{"compound": "trigonal CrSrLiF6", "space_group": "P312", "method": "DFT (r2SCAN)", "unit cell dimension a [Å]": 5.144, "c-axis length [Å]": 5.233}
{"compound": "Ca2Pt6Si3", "space_group": "P31m", "system": "neutral Si-on-Pt antisite (10-fold site), 33-atom cell", "method": "DFT (r2SCAN)", "displacement d_max of the most displaced host atom [Å]": 0.057}